Compound & Symmetry & System & Method & Remark & Result & lab value \\
\hline
GeSSe$_{3}$Sn & #156 & biaxially strained by +1.6% in the (0001) plane & r2SCAN+D3(BJ) & - & energy relative to the unstrained cell 5.390 meV/atom; mean in-plane stress, positive in tension 2.232 GPa & - \\
ordered TiSi$_{0.75}$Ge$_{0.25}$ & #10 & uniaxial strain ε = +4.5% along [100] & WC & - & density of states within about 0.2 eV of the Fermi level 0.593 states/eV per atom; uniaxial stress, positive in tension 4.559 GPa & - \\
wurtzite BrLi & - & - & HSE06@PBE & - & calculated band gap 6.1 eV & BrLi (rock salt, Fm-3m): band gap = 7.6 eV (mostly low-temperature values) \\
AlK$_{2}$O$_{6}$Ta & #225 & uniaxial strain ε = -1.5% along [001] & HSE06 & - & calculated band gap 0.0 eV & - \\
LuCu3P2 & P-3m1, #164 & - & r²SCAN & - & volume 14 Å³/atom & - \\
RhW & #51 & - & HSE06 & - & energy of formation -0.2 eV/atom & - \\
CsFe$_{2}$Sb$_{2}$ & #139 & - & PET-OMat-S (machine-learned potential) & doubtful: it relaxed to a cell whose proportions differ from the given one's by over 8% & shear modulus (Hill average) 15.30 GPa; Young's modulus (Hill average) 39.26 GPa; elastic constant C11 39.93 GPa; elastic constant C12 25.30 GPa; elastic constant C13 23.15 GPa; elastic constant C33 49.31 GPa & - \\
Cd$_{2}$PTi$_{6}$ & #189 & - & r²SCAN & - & density 5.767 g/cm³; mean distance to the nearest neighbour 2.629 Å; lattice constant a 7.410 Å; lattice constant c 3.288 Å; mean distance from the Cd site to its 9 nearest neighbours 2.865 Å & - \\
AlCa$_{8}$CdMg$_{6}$ & #65 & - & r²SCAN & - & energy of formation -0.1 eV/atom & - \\
N$_{3}$NbSr$_{2}$ & #15 & - & r2SCAN+rVV10 & - & calculated band gap 2.7 eV & - \\
GdNiO2 & P4/mmm & at 12 GPa & PBEsol & - & net moment 1.7 μB/atom & - \\
C$_{6}$H$_{10}$Cl$_{4}$N$_{4}$Pd & #2 & - & HSE06+D3 & - & volume 13 Å³/atom & - \\
F$_{6}$HgLi$_{2}$Mg & #123 & - & LDA & - & calculated band gap 0.0 eV & - \\
C$_{8}$Hf$_{3}$Sc$_{5}$ & #166 & - & HSE06 & - & density of states within about 0.4 eV of the Fermi level 0.450 states/eV per atom & - \\
NaNbO$_{3}$ & #99 & [001]–[110] shear strain: +5.4% & GLLB-SC & doubtful & hole mass (harmonic mean over directions) 1.673 m_e & - \\
IrTi$_{2}$ & #227 & - & mBEEF & - & density of states within about 0.4 eV of the Fermi level 1.110 states/eV per atom & - \\